DFT results

Formula	Case	Method	Remark	Result
the reaction Ni(Cp)* → Ni* + (Cp)* on Ni-terminated δ-Ni2Si(100) (axes b < a < c)	-	optB88-vdW//rev-vdW-DF2	the same calculation in rev-vdW-DF2 missed its lab check; the saddle has no imaginary mode on a rigid slab	activation barrier relative to the adsorbed reactant 0.58 eV
the reaction chain-C6* → CCCCC* + C* on Ir(111)	chain-C6: a chain of bare carbon atoms	r2SCAN+rVV10//rev-vdW-DF2	the same calculation in rev-vdW-DF2 missed its lab check	activation barrier relative to the adsorbed reactant 1.43 eV
reaction Ni(CH2CHCH)* → Ni* + CH2CHCH* on Al/Ni-terminated NiAl(110) precovered with 6.4 Al(CH3) per nm²	surface cell area 0.94 nm²	r2SCAN+rVV10//rev-vdW-DF2	the same calculation in rev-vdW-DF2 missed its lab check on clean surfaces' barriers; the layer rearranges into a higher form than its reference, and a lower one may exist; an adsorbed state may be short-lived; the barrier may be far too high, as the path may not begin at the reactant's lowest pose; the saddle has no imaginary mode on a rigid slab; the barrier may be too low, as DFT didn't follow the whole path	activation barrier relative to the adsorbed reactant 1.08 eV; activation energy of the reverse reaction from the separately adsorbed products 1.56 eV
reaction Ru(tmm)* → Ru(CH2C(CH)CH2)* + H* on Ru(0001)	tmm: trimethylenemethane	rev-vdW-DF2	this method missed its lab check	activation barrier relative to the adsorbed reactant 0.43 eV
the reaction cyclo[CH2CHCHCHCHCH]* → C6H6* + H* on Si-terminated C54-TiSi2(111)	-	optB88-vdW//rev-vdW-DF2	the same calculation in rev-vdW-DF2 missed its lab check	activation barrier relative to the adsorbed reactant 0.55 eV
elementary step Rh(C2H4)2(acac)* → Rh(C2H4)2* + acac* over the Rh(211) slab	acac: acetylacetonate	optB88-vdW//rev-vdW-DF2	the same calculation in rev-vdW-DF2 missed its lab check	activation barrier relative to the adsorbed reactant 0.37 eV; E_TS − E(gas-phase reactant) -2.39 eV
Ta(CH3O)(NH3)(ads) → Ta(NH3)(ads) + CH3O(ads) on ε-TaN(10-11) (N termination)	-	optB88-vdW//rev-vdW-DF2	the same calculation in rev-vdW-DF2 missed its lab check	activation barrier relative to the adsorbed reactant 1.10 eV
splitting of surface-bound CH2NH2 into surface-bound CH2NH and one hydrogen adatom on the (001) face of beta-Mo2N terminated by molybdenum and nitrogen	-	RPBE//rev-vdW-DF2	the program warned about an electronic state	activation barrier relative to the adsorbed reactant 1.20 eV
decomposition of chemisorbed or physisorbed SiFN(CH3)2 to surface-bound SiN(CH3)2 and F on Ni/Si-terminated NiSi(111)	-	optB88-vdW//rev-vdW-DF2	the same calculation in rev-vdW-DF2 missed its lab check; the surface itself rearranges	activation barrier relative to the adsorbed reactant 0.91 eV
*BHN(C(CH3)(NCH3))(CH3) → *Me-amd + *BH over Cu(111)	Me-amd: N,N'-dimethylacetamidinate	optB88-vdW//rev-vdW-DF2	the same calculation in rev-vdW-DF2 missed its lab check	activation barrier relative to the adsorbed reactant 1.09 eV
loss of one I atom from adsorbed MoO2I2 to the Mo(110) surface, leaving MoO2I* and I*, at a carbon precoverage of 8.9 atoms per nm²	surface cell area 1.12 nm²	r2SCAN+rVV10//rev-vdW-DF2	the same calculation in rev-vdW-DF2 missed its lab check on clean surfaces' barriers; the surface itself rearranges; the layer rearranges into a higher form than its reference, and a lower one may exist; it may split as it lands; the layer has a lower arrangement that the search missed; may include a further rebuilding of the surface; the top lies below the separated reactants or products	activation barrier relative to the adsorbed reactant 0.27 eV
CH3F* → CH3* + F* step on the Al-terminated γ-TiAl(110) slab	-	r2SCAN+rVV10//rev-vdW-DF2	the same calculation in rev-vdW-DF2 missed its lab check; the energy of spin polarization is rev-vdW-DF2's; the program warned about an electronic state; the slab's lower magnetic state isn't used	activation barrier relative to the adsorbed reactant 0.68 eV; E_TS − E(gas-phase reactant) 0.35 eV
the reaction Al(CH3)2Cl2* → Al(CH3)2Cl* + Cl* on Al/Sc-terminated Al3Sc(111)	-	RPBE//rev-vdW-DF2	-	activation barrier relative to the adsorbed reactant 0.18 eV
decomposition of SiF3CH3* to CH3* + SiF3* on the Si-terminated (10-11) facet of hexagonal-phase MoSi2	-	r2SCAN+rVV10//rev-vdW-DF2	the same calculation in rev-vdW-DF2 missed its lab check	activation barrier relative to the adsorbed reactant 2.04 eV; E_TS − E(gas-phase reactant) 1.69 eV
elementary step PH2* → PH* + H* on the Si-terminated (011) surface of MnP-type RhSi (axes b < a < c)	-	optB88-vdW//rev-vdW-DF2	the same calculation in rev-vdW-DF2 missed its lab check	activation barrier relative to the adsorbed reactant 0.50 eV
dissociation of adsorbed Ru(C2H5)Cl(CO)3 into Ru(C2H4)Cl(CO)3* and H* on Al-terminated RuAl(100)	-	r2SCAN+rVV10//rev-vdW-DF2	the same calculation in rev-vdW-DF2 missed its lab check	activation barrier relative to the adsorbed reactant 1.58 eV
SiCl2N(CH3)2* dissociation into N(CH3)2* and SiCl2* on the Co/Si-terminated CoSi(100) surface	-	RPBE//rev-vdW-DF2	-	activation barrier relative to the adsorbed reactant 0.80 eV
loss of one H atom from adsorbed CH3CHCHC to the surface, forming CH3CCHC* and H*, on Al-terminated CuAl2(001) (θ phase)	-	rev-vdW-DF2	this method missed its lab check	activation barrier relative to the adsorbed reactant 1.30 eV
the reaction Ti(NH)Br4* → Ti(NH)Br3* + Br* on N/Ti-terminated TiN(100)	-	r2SCAN+rVV10//rev-vdW-DF2	the same calculation in rev-vdW-DF2 missed its lab check	activation barrier relative to the adsorbed reactant 0.39 eV